Zr<sub>4</sub>TlC<sub>3</sub> in R-3m by r2SCAN => bulk modulus B<sub>0</sub> 159 GPa
NbV<sub>2</sub>P in Cmcm by r2SCAN => bulk modulus B<sub>0</sub> 215 GPa
Dy2NiAs2 in P63/mmc by r2SCAN => bulk modulus B<sub>0</sub> 104 GPa
ThHf<sub>2</sub>N<sub>4</sub> in Cmcm by r²SCAN+rVV10 => bulk modulus B<sub>0</sub> 227 GPa
Li<sub>11</sub>TiP<sub>5</sub> in Cm by PBEsol => bulk modulus B<sub>0</sub> 41 GPa
LaGd<sub>2</sub>CuO<sub>6</sub> in P-1 by r²SCAN+U => bulk modulus B<sub>0</sub> 115 GPa
Ag<sub>2</sub>GeTe<sub>2</sub>Se in Cc by r2SCAN => bulk modulus B<sub>0</sub> 28 GPa
CaGaN in P4/nmm by r²SCAN+rVV10 => bulk modulus B<sub>0</sub> 87 GPa
BaCuGa in P2<sub>1</sub>3 by r2SCAN => bulk modulus B<sub>0</sub> 46 GPa
chalcopyrite magnesium silicon arsenide in I-42d by r²SCAN+rVV10 => bulk modulus B<sub>0</sub> 67 GPa
eta-MgZn2 in P63/mmc by r2SCAN => bulk modulus B<sub>0</sub> 75 GPa; vs observed: bulk modulus = 59.4 GPa (C14)
Ni<sub>3</sub>Pt<sub>2</sub>B<sub>2</sub> in C2/m by r2SCAN => bulk modulus B<sub>0</sub> 251 GPa
HgCd<sub>3</sub> in P6<sub>3</sub>/mmc by r2SCAN => bulk modulus B<sub>0</sub> 47 GPa
CuPdS2 in C2/m by r2SCAN => bulk modulus B<sub>0</sub> 53 GPa
Na<sub>2</sub>CuGaO<sub>4</sub> in P2/m by r²SCAN+U => bulk modulus B<sub>0</sub> 132 GPa
U<sub>2</sub>Co<sub>3</sub>Si in P6<sub>3</sub>/mmc by r2SCAN => bulk modulus B<sub>0</sub> 185 GPa
cubic GaV<sub>4</sub>Se<sub>8</sub> by r2SCAN => bulk modulus B<sub>0</sub> 68 GPa
HfAsTe in Immm by r2SCAN => bulk modulus B<sub>0</sub> 85 GPa
Hf3TaAl2C2 in P3m1 by r2SCAN => bulk modulus B<sub>0</sub> 159 GPa
octalithium plumbate in R-3 by r2SCAN => bulk modulus B<sub>0</sub> 91 GPa
ThCr2Si2-type BaCo<sub>2</sub>As<sub>2</sub> by r2SCAN => bulk modulus B<sub>0</sub> 71 GPa
MgHfN<sub>2</sub> in I4<sub>1</sub>/amd by r2SCAN => bulk modulus B<sub>0</sub> 206 GPa
ScZr4Te8 in C2/m by r2SCAN => bulk modulus B<sub>0</sub> 43 GPa
Li3BaSn2 in C2/m by r2SCAN => bulk modulus B<sub>0</sub> 28 GPa